First-principles data

a Si dangling bond (backed by three Si) near the interface of HfO2 on Si(001), 0.6 Å into the Si from interface 1, the upper (001) face of Si against HfO2, total charge 0, reaction: Si-H → bare Si + H in a nearby bond by HISS + transition-state theory with a kT/h prefactor (remark: one path at one site in one model; the products have a lower arrangement; the same calculation in HSE06 missed its lab check) => base-10 logarithm of the reverse rate constant (s⁻¹) including zero-point energy at 125 °C 4.8, base-10 logarithm of the reverse rate constant (s⁻¹) including zero-point energy at 400 °C 8.4
threefold-coordinated As with a dangling bond, bonded to one As, one Ga and one In, near the interface of Al2O3 on the As-terminated In0.5Ga0.5As(001) surface, 1.4 Å into the In0.5Ga0.5As from interface 2, the lower As-terminated (001) face of In0.5Ga0.5As against Al2O3, total charge 0, reaction: As• + NH3 → As-NH2 + H by HSE06 + transition-state theory with a kT/h prefactor (remark: one path at one site in one model; the bonds that change differ from those named; the released atom ends up bonded, not free; the products have a lower arrangement; not checked against measurements) => base-10 logarithm of the reverse rate constant (s⁻¹) including zero-point energy at 125 °C 7.3, base-10 logarithm of the reverse rate constant (s⁻¹) including zero-point energy at 400 °C 9.8
a Si dangling bond (backed by three O) near the interface of SiO2 on Si0.75Ge0.25(001) strained to Si, 3.6 Å into the amorphous SiO2 from interface 2, total charge 0, reaction: Si-H + HF → Si-F + H2 by r²SCAN + transition-state theory with a kT/h prefactor (remark: one path at one site in one model; the products have a lower arrangement; not checked against measurements) => base-10 logarithm of the reverse rate constant (s⁻¹) including zero-point energy at 125 °C -20.2, base-10 logarithm of the reverse rate constant (s⁻¹) including zero-point energy at 400 °C -6.5
missing O atom near the interface of amorphous HfO2 with amorphous Al2O3, 5.5 Å into the amorphous HfO2 from interface 1, total charge +2, reaction: H in the O vacancy + H on a nearby anion → the vacancy + H2 by r²SCAN + transition-state theory with a kT/h prefactor (remark: one path at one site in one model; not checked against measurements) => base-10 logarithm of the reverse rate constant (s⁻¹) including zero-point energy at 125 °C 10.5, base-10 logarithm of the reverse rate constant (s⁻¹) including zero-point energy at 400 °C 11.7
missing O atom near the interface of amorphous HfO2 with amorphous In3GaZn2O8, 0.5 Å into the amorphous In3GaZn2O8 from interface 2, total charge +1, reaction: H in the O vacancy → the vacancy + H on a nearby anion by HISS + transition-state theory with a kT/h prefactor (remark: one path at one site in one model; the products have a lower arrangement; not checked against measurements) => base-10 logarithm of the reverse rate constant (s⁻¹) including zero-point energy at 125 °C 8.1, base-10 logarithm of the reverse rate constant (s⁻¹) including zero-point energy at 400 °C 10.3
an In dangling bond (backed by two As and one O) near the interface of HfO2 on In-terminated InAs(001), 0.3 Å into the InAs from interface 1, the upper cation-terminated (001) face of InAs against HfO2, total charge 0, reaction: In• + HF → In-F + H by HISS + transition-state theory with a kT/h prefactor (remark: one path at one site in one model; the released atom ends up bonded, not free; not checked against measurements) => base-10 logarithm of the reverse rate constant (s⁻¹) including zero-point energy at 125 °C 2.0, base-10 logarithm of the reverse rate constant (s⁻¹) including zero-point energy at 400 °C 6.7
an O vacancy near the interface of amorphous Al2O3 on amorphous InGaZn4O7, 2.1 Å into the amorphous Al2O3 from interface 2, total charge +2, reaction: H in the O vacancy + H on a nearby anion → the vacancy + H2 by r²SCAN + transition-state theory with a kT/h prefactor (remark: one path at one site in one model; the products have a lower arrangement; not checked against measurements) => base-10 logarithm of the reverse rate constant (s⁻¹) including zero-point energy at 125 °C 10.1, base-10 logarithm of the reverse rate constant (s⁻¹) including zero-point energy at 400 °C 11.5
V_N near the Si3N4/Al0.25Ga0.75N interface on the polar faces of Al0.25Ga0.75N, 3.9 Å into the Al0.25Ga0.75N from interface 1, the metal face, (0001), of Al0.25Ga0.75N against Si3N4, total charge +2, reaction: H in the N vacancy → the vacancy + H on a nearby anion by HSE06 + transition-state theory with a kT/h prefactor (remark: one path at one site in one model; the products have a lower arrangement; not checked against measurements) => base-10 logarithm of the reverse rate constant (s⁻¹) including zero-point energy at 125 °C 4.0, base-10 logarithm of the reverse rate constant (s⁻¹) including zero-point energy at 400 °C 7.9
Ge dangling bond back-bonded to three Ge atoms near the GeO2/Ge(001) interface, 1.5 Å into the Ge from interface 2, total charge +1, reaction: Ge-H → bare Ge + H in a nearby bond by HSE06 + transition-state theory with a kT/h prefactor (remark: one path at one site in one model; more than one step, with one saddle converged; the products have a lower arrangement; a carrier stays in the bands, so the reacting atoms have another charge; not checked against measurements) => base-10 logarithm of the reverse rate constant (s⁻¹) including zero-point energy at 125 °C 7.2, base-10 logarithm of the reverse rate constant (s⁻¹) including zero-point energy at 400 °C 9.8
an O vacancy near the interface of amorphous Al2O3 on amorphous In3GaZn2O8, 6.7 Å into the amorphous In3GaZn2O8 from interface 2, total charge +2, reaction: H in the O vacancy + H on a nearby anion → the vacancy + H2 by r²SCAN + transition-state theory with a kT/h prefactor (remark: one path at one site in one model; the end differs between HSE06 and r2SCAN; not checked against measurements) => base-10 logarithm of the reverse rate constant (s⁻¹) including zero-point energy at 125 °C 5.5, base-10 logarithm of the reverse rate constant (s⁻¹) including zero-point energy at 400 °C 8.7
an O vacancy near the interface of amorphous SiO2 on amorphous InGaZnO4 (model 2), 2.1 Å into the amorphous InGaZnO4 from interface 2, total charge 0, reaction: the O vacancy + H2 → 2 H on its cations by r²SCAN+rVV10 + transition-state theory with a kT/h prefactor (remark: one path at one site in one model; the H2 is bound to the site; a lower spin state wasn't relaxed; not checked against measurements) => base-10 logarithm of the reverse rate constant (s⁻¹) including zero-point energy at 125 °C 0.2, base-10 logarithm of the reverse rate constant (s⁻¹) including zero-point energy at 400 °C 5.6
missing O atom near the interface of amorphous HfO2 with amorphous InGa3Zn2O8, 0.2 Å into the amorphous HfO2 from interface 1, total charge 0, reaction: the O vacancy + H2 → 2 H on its cations by HISS + transition-state theory with a kT/h prefactor (remark: one path at one site in one model; may include a change elsewhere in the stack; the products have a lower arrangement; not checked against measurements) => base-10 logarithm of the reverse rate constant (s⁻¹) including zero-point energy at 125 °C -0.8, base-10 logarithm of the reverse rate constant (s⁻¹) including zero-point energy at 400 °C 5.0
a regular O atom near the interface of amorphous Al2O3 on amorphous InGa3Zn2O8, 4.0 Å into the amorphous InGa3Zn2O8 from interface 1, total charge +1, reaction: O-H → H on another O, sought towards the channel's middle by HISS + transition-state theory with a kT/h prefactor (remark: one path at one site in one model; the products have a lower arrangement; not checked against measurements) => base-10 logarithm of the reverse rate constant (s⁻¹) including zero-point energy at 125 °C 4.4, base-10 logarithm of the reverse rate constant (s⁻¹) including zero-point energy at 400 °C 8.1
threefold-coordinated Si atom (two Si neighbors, one O neighbor, one dangling bond) near the substrate interface in Si(001)/SiO2/HfO2 model 2, 0.5 Å into the Si from interface 1, the upper (001) face of Si against SiO2, total charge +1, reaction: Si-H + H on an anion → bare Si + H2 by r²SCAN + transition-state theory with a kT/h prefactor (remark: one path at one site in one model; the same calculation in HSE06 missed its lab check) => base-10 logarithm of the reverse rate constant (s⁻¹) including zero-point energy at 125 °C 2.9, base-10 logarithm of the reverse rate constant (s⁻¹) including zero-point energy at 400 °C 7.2
missing O atom near the interface of amorphous Al2O3 with amorphous SiO2, 0.5 Å into the amorphous SiO2 from interface 1, total charge +1, reaction: H in the O vacancy → the vacancy + H on a nearby anion by HSE06 + transition-state theory with a kT/h prefactor (remark: one path at one site in one model; more than one step, with one saddle converged; the products have a lower arrangement; not checked against measurements) => base-10 logarithm of the reverse rate constant (s⁻¹) including zero-point energy at 125 °C 9.5, base-10 logarithm of the reverse rate constant (s⁻¹) including zero-point energy at 400 °C 11.1
an O vacancy near the interface of amorphous HfO2 on amorphous InGaZnO4, 1.5 Å into the amorphous HfO2 from interface 2, total charge 0, reaction: the O vacancy + H2 → 2 H on its cations by r²SCAN + transition-state theory with a kT/h prefactor (remark: one path at one site in one model; not checked against measurements) => base-10 logarithm of the reverse rate constant (s⁻¹) including zero-point energy at 125 °C 0.4, base-10 logarithm of the reverse rate constant (s⁻¹) including zero-point energy at 400 °C 5.7
near-interface O vacancy in interface model 2 of SiO2 on Si(001), 1.4 Å into the amorphous SiO2 from interface 1, total charge 0, reaction: Si-Si + H2O → Si-OH + H-Si by HISS + transition-state theory with a kT/h prefactor (remark: one path at one site in one model; not checked against measurements) => base-10 logarithm of the reverse rate constant (s⁻¹) including zero-point energy at 125 °C -18.6, base-10 logarithm of the reverse rate constant (s⁻¹) including zero-point energy at 400 °C -5.5
a Si dangling bond (backed by three C) near the interface of nitrided SiO2 on the polar faces of 4H-SiC, 0.7 Å into the 4H-SiC from interface 1, the Si face, (0001), of 4H-SiC against nitrided SiO2, total charge 0, reaction: Si• + HF → Si-F + H by HSE06 + transition-state theory with a kT/h prefactor (remark: one path at one site in one model; the products have a lower arrangement; not checked against measurements) => base-10 logarithm of the reverse rate constant (s⁻¹) including zero-point energy at 125 °C -0.5, base-10 logarithm of the reverse rate constant (s⁻¹) including zero-point energy at 400 °C 5.2
N dangling bond bonded to two Si, close to the interface of Si4O5N2 on (001) Si, 4.6 Å into the amorphous Si4O5N2 from interface 2, total charge 0, reaction: N-H + H′2 → N-H′ + HH′ by r²SCAN+rVV10 + transition-state theory with a kT/h prefactor (remark: one path at one site in one model; not checked against measurements) => base-10 logarithm of the reverse rate constant (s⁻¹) including zero-point energy at 125 °C -24.9, base-10 logarithm of the reverse rate constant (s⁻¹) including zero-point energy at 400 °C -9.2
regular Al-O bond near the interface of amorphous Al2O3 on β-Ga2O3(-201), 1.7 Å into the amorphous Al2O3 from interface 1, total charge 0, reaction: among the atoms of Al-O + H2, a step that breaks Al-O and forms Al-H by RPBE + transition-state theory with a kT/h prefactor (remark: one path at one site in one model; a more direct path may be much lower; an end point may not be fully relaxed; not checked against measurements) => base-10 logarithm of the reverse rate constant (s⁻¹) including zero-point energy at 125 °C 10.3, base-10 logarithm of the reverse rate constant (s⁻¹) including zero-point energy at 400 °C 11.6
missing O atom near the interface of amorphous HfO2 with amorphous SiO2, 1.2 Å into the amorphous HfO2 from interface 1, total charge +2, reaction: H in the O vacancy + H on a nearby anion → the vacancy + H2 by HISS + transition-state theory with a kT/h prefactor (remark: one path at one site in one model; an end point may not be fully relaxed; may include a change elsewhere in the stack; not checked against measurements) => base-10 logarithm of the reverse rate constant (s⁻¹) including zero-point energy at 125 °C 1.7, base-10 logarithm of the reverse rate constant (s⁻¹) including zero-point energy at 400 °C 6.5
O vacancy near the a-Al2O3/c-In2O3(001) (bixbyite) interface, 7.2 Å into the bixbyite In2O3 from interface 2, total charge 0, reaction: the O vacancy + H2 → 2 H on its cations by HSE06 + transition-state theory with a kT/h prefactor (remark: one path at one site in one model; an end point may not be fully relaxed; not checked against measurements) => base-10 logarithm of the reverse rate constant (s⁻¹) including zero-point energy at 125 °C -3.5, base-10 logarithm of the reverse rate constant (s⁻¹) including zero-point energy at 400 °C 3.4
V_N near the Si3N4/GaN interface on the polar faces of GaN, 3.4 Å into the amorphous Si3N4 from interface 1, the Ga face, (0001), of GaN against Si3N4, total charge +2, reaction: H in the N vacancy → the vacancy + H on a nearby anion by HISS + transition-state theory with a kT/h prefactor (remark: one path at one site in one model; not checked against measurements) => base-10 logarithm of the reverse rate constant (s⁻¹) including zero-point energy at 125 °C -11.2, base-10 logarithm of the reverse rate constant (s⁻¹) including zero-point energy at 400 °C -1.1
missing O atom near the interface of amorphous HfO2 with amorphous In2O3, 1.6 Å into the amorphous In2O3 from interface 2, total charge 0, reaction: the O vacancy + H2 → 2 H on its cations by HISS + transition-state theory with a kT/h prefactor (remark: one path at one site in one model; may include a change elsewhere in the stack; not checked against measurements) => base-10 logarithm of the reverse rate constant (s⁻¹) including zero-point energy at 125 °C 0.4, base-10 logarithm of the reverse rate constant (s⁻¹) including zero-point energy at 400 °C 5.8